When a S-on-P substitution (SP) (site 6 of 6) in InGa₃Al₂P₆ (Pmm2, orthorhombic) (16.7% S doping) is calculated with r2SCAN meta-GGA, the lattice constant a is 3.926 Å, the length of lattice vector b is 3.992 Å, the c-axis lattice parameter is 16.25 Å, the average bond length at the dopant site (4 nearest neighbors) is 2.384 Å and the ΔV/V (per-atom volumes) is 0.274 %. We ran DFT (PBEsol) on the (010) surface of Ta₅Rh (Cmmm, orthorhombic) (t_film = 6.8 Å) and found that its average DOS within approximately ±0.2 eV of the Fermi level is 0.996 states/eV per atom. When the (110) surface of Fe₂Ni₃Cu (P4/mmm, tetragonal) (t_film = 5.3 Å) is calculated with HSE06 hybrid DFT, the work function is 4.39 eV. When S substituting for O (site 5 of 7) in BaV2P4O14 (P-1) (1 in 28) is calculated with DFT (PBEsol), the calculated max. energy gap near E_F is 1.741 eV and the calculated occupied-unoccupied gap is 0.000 eV. When a P-on-Sb substitution (PSb) (next to 2 Y and 4 Zr) in Y₂ZrSb₃ (I4/mmm, tetragonal) (1/15 substitution) is calculated with DFT-LDA (remark: doubtful: it includes the strain energy of another functional's geometry), the ΔE_sub is -1.19 eV. When Ge₃ZnO₄ (Pm, monoclinic) is calculated with DFT-LDA, the V/N is 14.0 Å³/atom. When an As-on-Te substitution (AsTe) (site 2 of 4) in ordered Cd₀.₈Zn₀.₂S₀.₂Te₀.₈ (Cm, monoclinic) (1/12 substitution) is calculated with PET-MAD-S 1.6+D3(BJ) (machine-learned potential), the ΔE_sub is 1.13 eV. When a Bi-on-Mg substitution (BiMg) in AlB2-type magnesium diboride (P6/mmm, hexagonal) (1/8 substitution) is calculated with r2SCAN meta-GGA, the average DOS within approximately ±0.4 eV of the Fermi level is 0.201 states/eV per atom. We ran PBEsol+D3 on Ba2BiSb3O8 (Cm) and found that its orientationally averaged effective hole mass (harmonic average) is 1.390 m0. We ran r2SCAN meta-GGA on ScPt₆Al (P4/mmm, tetragonal) and found that its average DOS within approximately ±0.4 eV of the Fermi level is 0.540 states/eV per atom. We ran DD-RSH-CAM on a Se-on-S substitution (SeS) (site 1 of 2) in TaS₂H (R3m, rhombohedral) (1/14 substitution) and found that its calculated max. energy gap near E_F is 2.718 eV and its calculated occupied-unoccupied gap is 2.718 eV. When ScPt₂Zn₂Ga₂ (R-3m, rhombohedral) is calculated with DFT (PBEsol), the compression modulus is 135 GPa.